Computed values

We ran r2SCAN on tetragonal BaPd₂P₄ (I4/mmm) (with the lattice vectors of BaNi₂P₄) and found that its mean nearest-neighbour (NN) spacing is 2.322 Å and its average Pd-site bond length (4 nearest neighbors) is 2.284 Å.